Simulation summary

## orthorhombic SmPdGa (#62)
r2SCAN results
quadrupole coupling size (Ga): 24.1 MHz
highest NQR line (Ga): 12.2 MHz